RuAl2 (I4/mmm, no. 139), -2.25% axial strain in the [110] direction
functional: vdW-DF2
strain energy Es: 5.864 meV per atom
tension-positive uniaxial stress: -5.623 GPa

Hf2V3Co (R-3m), +2% uniaxial strain along [11-20], other dimensions held
functional: SevenNet-0 (machine-learned potential)
strain energy Es: 3.677 meV per atom
tension-positive uniaxial stress: 3.661 GPa

ordered Mg0.25Zn0.75Te (P-43m, no. 215), (110) biaxial strain, ε = +3%
functional: DFT-PBEsol
strain energy Es: 13.29 meV per atom
mean in-plane stress σ∥ (positive = tensile): 2.387 GPa

zinc-blende BeO, (001) biaxial strain, ε = +3%
functional: Tersoff (force field)
strain energy Es: 17.48 meV per atom
mean in-plane stress σ∥ (positive = tensile): 12.18 GPa

GeAsSe (Pnna), -1.5% biaxial strain in the (001) plane
functional: rVV10
strain energy Es: 3.073 meV per atom
mean in-plane stress σ∥ (positive = tensile): -1.268 GPa

zinc-blende Si0.5Ge0.5 (F-43m, no. 216), +0.5% axial strain in the [110] direction
functional: MS0
strain energy Es: 0.208 meV per atom
tension-positive uniaxial stress: 0.778 GPa

Mn2Ge (P63/mmc), +3% shear strain between [0001] and [11-20]
functional: MACE-MPA-0 (machine-learned potential)
strain energy Es: 1.373 meV per atom
shearing stress (τ): 1.123 GPa

PbCd2SeTe2 (Cm, no. 8), +0.75% axial strain in the [010] direction
functional: PET-OMAD-S (machine-learned potential)
strain energy Es: 0.171 meV per atom
tension-positive uniaxial stress: 0.213 GPa

scheelite LaNbO4, +1.5% axial strain in the [001] direction
functional: PET-OMat-S (machine-learned potential)
strain energy Es: 1.169 meV per atom
tension-positive uniaxial stress: 1.703 GPa

Sr6ZrO8 (Fm-3m, no. 225), +4.5% axial strain in the [111] direction
functional: rigid-ion Morse (force field)
strain energy Es: 9.974 meV per atom
tension-positive uniaxial stress: 4.111 GPa

Ga2NP (R3m, no. 160), (0001) biaxial strain, ε = +1.5%
functional: DFT (LDA)
strain energy Es: 4.950 meV per atom
mean in-plane stress σ∥ (positive = tensile): 3.315 GPa

As4Se3 (R-3m, no. 166), +1.5% axial strain along [1-100] at fixed cross-section
functional: BEEF-vdW
strain energy Es: 1.614 meV per atom
tension-positive uniaxial stress: 1.408 GPa

AgTlSe (Pnma, no. 62), (010) in-plane biaxial strain of -2.4%, no out-of-plane cell relaxation
functional: PET-OMAD-S (machine-learned potential)
strain energy Es: 9.207 meV per atom
mean in-plane stress σ∥ (positive = tensile): -2.780 GPa

rhombohedral LaAlO3 (R-3c), -4.5% biaxial strain in the (0001) plane, other dimensions held
functional: vdW-DF-cx
strain energy Es: 75.41 meV per atom
mean in-plane stress σ∥ (positive = tensile): -27.49 GPa

n = 2 Ruddlesden–Popper Sr3Ti2O7, (001) in-plane biaxial strain of +1.6%, no out-of-plane cell relaxation
functional: DFT-PBEsol
strain energy Es: 7.121 meV per atom
mean in-plane stress σ∥ (positive = tensile): 5.366 GPa

SiC (P42/mnm, no. 136), (001) biaxial strain, ε = -1.6%
functional: EDIP (force field)
strain energy Es: 6.382 meV per atom
mean in-plane stress σ∥ (positive = tensile): -5.512 GPa

CsCl2 (I4/mmm, no. 139), -1% axial strain in the [100] direction
functional: optB88-vdW
strain energy Es: 0.160 meV per atom
tension-positive uniaxial stress: -0.135 GPa

CuBS2 (I-42d), +2.25% biaxial strain in the (100) plane
functional: DFT-r2SCAN
strain energy Es: 8.145 meV per atom
mean in-plane stress σ∥ (positive = tensile): 4.050 GPa

lonsdaleite Ge, +3% axial strain along [1-100] at fixed cross-section
functional: DFT-PBEsol
strain energy Es: 8.153 meV per atom
tension-positive uniaxial stress: 3.626 GPa

MgNb2Ni3 (P4/mmm, no. 123), (001) biaxial strain, ε = +0.8%
functional: PET-OMAD-S (machine-learned potential)
strain energy Es: 0.787 meV per atom
mean in-plane stress σ∥ (positive = tensile): 1.163 GPa

ordered Sr2AsCl0.5Br0.5 (P2/m, no. 10), (100) biaxial strain, ε = +2%
functional: DFT-PBEsol
strain energy Es: 4.883 meV per atom
mean in-plane stress σ∥ (positive = tensile): 1.233 GPa

rutile SnO2, +1.2% axial strain in the [001] direction
functional: DFT (LDA)
strain energy Es: 1.570 meV per atom
tension-positive uniaxial stress: 3.673 GPa

AlB2N3 (P63mc, no. 186), (0001) biaxial strain, ε = -1.5%
functional: PET-OMat-S (machine-learned potential)
strain energy Es: 7.440 meV per atom
mean in-plane stress σ∥ (positive = tensile): -10.93 GPa

zinc-blende HgSe (F-43m, no. 216), (110) in-plane biaxial strain of +2%, no out-of-plane cell relaxation
functional: Stillinger-Weber (force field)
strain energy Es: 7.971 meV per atom
mean in-plane stress σ∥ (positive = tensile): 2.190 GPa